{"compound": "Ni3Si", "space_group": "Pm-3m", "system": "dissolved Hf, rich limits set by the pure elements or spontaneous vacancies, ignoring other compounds", "method": "r²SCAN", "remark": "this method missed its lab check; this route is in doubt", "activation energy for Ni-vacancy-mediated diffusion at equilibrium under Ni-rich conditions, referenced to the most stable site [eV]": 4.29, "activation energy for Ni-vacancy-mediated diffusion at equilibrium under Si-rich conditions, referenced to the most stable site [eV]": 1.72}